Q: What does r²SCAN give for Ti impurity at the Σ5 (210)[001] symmetric tilt grain boundary in face-centered cubic Al (1 solute atom per 0.89 nm²) (remark: this method missed its lab check; may depend on the cell's size)?
A: The segregation energy at the most stable site, relative to a substitutional site in bulk Al (negative = favorable segregation) is -0.19 eV.